Calculated properties

La2O2(O2) (No. 12), Be in an interstitial position; r2SCAN, against HSE06's band edges; donor energy level below the bottom of the conduction band: 3.49 eV; distance of the deepest charge transition level from the closer band edge: 1.79 eV
In4GeS4 (No. 205), Al in an interstitial position; a hydrogen-like model (on r2SCAN's band mass) (remark: a hydrogen-like estimate); donor energy level below the bottom of the conduction band: 0.02 eV
Cd2Ge2AsP3 (No. 5), Cl in an interstitial position; r2SCAN, against HSE06's band edges; donor energy level below the bottom of the conduction band: 0.17 eV; acceptor level above the VBM: 1.25 eV; distance of the deepest charge transition level from the closer band edge: 0.17 eV
Ti2SnO6 (No. 162), substitutional B impurity at the Ti site; r2SCAN, against HSE06's band edges; donor energy level below the bottom of the conduction band: 2.76 eV; distance of the deepest charge transition level from the closer band edge: 0.71 eV; B acceptor level above the valence band maximum: 0.71 eV
CdInPS (R3m), Cr on In's site; r2SCAN+rVV10, against HSE06's band edges; donor energy level below the bottom of the conduction band: 0.87 eV; acceptor level above the VBM: 1.30 eV; distance of the deepest charge transition level from the closer band edge: 0.71 eV; photon energy ħω_max at the maximum of the defect emission band: 0.59 eV; classical carrier capture barrier ΔEb: 0.31 eV
BaCa6O(PO4)4 (No. 166), F in an interstitial position; r2SCAN, against HSE06's band edges; donor energy level below the bottom of the conduction band: 4.89 eV; acceptor level above the VBM: 1.57 eV; distance of the deepest charge transition level from the closer band edge: 1.57 eV
monoclinic HfO2 (P21/c), interstitial Al; r2SCAN, against HSE06's band edges; donor energy level below the bottom of the conduction band: 0.44 eV; acceptor level above the VBM: 5.24 eV; distance of the deepest charge transition level from the closer band edge: 1.33 eV
Cu2ZnGeTeS3 (No. 8), substitutional Nb impurity at the Cu site; r2SCAN, against HSE06's band edges; donor energy level below the bottom of the conduction band: 0.35 eV; acceptor level above the VBM: 0.78 eV; distance of the deepest charge transition level from the closer band edge: 0.51 eV; photon energy ħω_max at the maximum of the defect emission band: 0.47 eV; classical carrier capture barrier ΔEb: 0.40 eV
In2SbP (No. 122), substitutional Sn impurity at the In site; a hydrogen-like model (on r2SCAN+rVV10's band mass) (remark: a hydrogen-like estimate); donor energy level below the bottom of the conduction band: 0.00 eV; distance of the deepest charge transition level from the closer band edge: 0.00 eV
SiSeS (No. 14), substitutional P impurity at the Si site; r2SCAN+rVV10, against HSE06's band edges; donor energy level below the bottom of the conduction band: 1.80 eV; acceptor level above the VBM: 2.06 eV; distance of the deepest charge transition level from the closer band edge: 1.80 eV
zinc-blende BeS (F-43m), Te on S's site; r2SCAN, against HSE06's band edges; donor energy level below the bottom of the conduction band: 3.53 eV; distance of the deepest charge transition level from the closer band edge: 0.56 eV
Ti2Sn3O10 (No. 35), substitutional N impurity at the O site; r2SCAN, against HSE06's band edges; donor energy level below the bottom of the conduction band: 3.30 eV; acceptor level above the VBM: 1.87 eV; distance of the deepest charge transition level from the closer band edge: 1.72 eV